Task: estimate the HSE06-D3(BJ)//r²SCAN+rVV10 result for the etch step (*Si)(*SiF)2SiF + H2O(g) → (*Si)(*SiF)2Si(OH) + HF(g) (H2O replacing F) on Si(110), with one F on each top Si atom (1.25 nm² cell) (remark: its k-points omit Γ, so the gap may be too wide).
Answer: calculated gap of the thin slab with its surface states (before the step) 2.43 eV, highest occupied level of the slab (before the step, relative to vacuum) -7.38 eV, lowest unoccupied level of the slab (before the step, relative to vacuum) -4.95 eV, calculated gap of the thin slab with its surface states (at the transition state) 2.43 eV, calculated gap of the thin slab with its surface states (after the step, with any gaseous product gone) 2.43 eV and highest occupied level of the slab (after the step, with any gaseous product gone, relative to vacuum) -7.24 eV